Na(C2H5O2N)(NO3) (glycine sodium nitrate) (space group Cc, monoclinic) / r2SCAN shifted to the HSE06 gap / refractive index at 589 nm for light polarized at 18° to a: 1.46 / n_b(589 nm): 1.60 / index of refraction at 589 nm for light polarized 11° from the c-axis: 1.61
TcP3 (space group Pnma) / r2SCAN shifted to the HSE06 gap / refractive index along the a axis at 589 nm: 4.21 / n_b(589 nm): 4.54 / n_c(589 nm): 4.64
Ca6Bi2AsP (space group P21/c, monoclinic) / r2SCAN shifted to the HSE06 gap+SOC / n_b(589 nm): 3.94 / refractive index at 589 nm for light polarized at 7° to a: 3.94 / index of refraction at 589 nm almost perpendicular to the ab-plane: 4.02
Rb2Co2PtS4 (space group Fmmm) / r2SCAN shifted to the HSE06 gap / refractive index along the a axis at 589 nm: 2.79 / n_b(589 nm): 2.86 / n_c(589 nm): 2.53
SrZrN2 (space group I41/amd, tetragonal) / r2SCAN shifted to the HSE06 gap / ordinary-ray index of refraction at a wavelength of 589 nm: 2.88 / n_c(589 nm): 3.26
CsAgOsCl6 (space group C2) / r2SCAN+rVV10 shifted to the HSE06 gap / index of refraction at 589 nm for light polarized 5° from the c-axis: 1.85 / principal refractive index at 589 nm (axis close to the bc-plane normal): 2.07 / n_b(589 nm): 2.46
Bi2MgTe4 (space group R-3m, rhombohedral) / r2SCAN+rVV10 shifted to the HSE06 gap / ordinary-ray index of refraction at a wavelength of 589 nm: 5.76 / n_c(589 nm): 5.21
MnGaAlSe4 (space group I-4, tetragonal) / r2SCAN+rVV10 shifted to the HSE06 gap / ordinary-ray index of refraction at a wavelength of 589 nm: 2.59 / n_c(589 nm): 2.58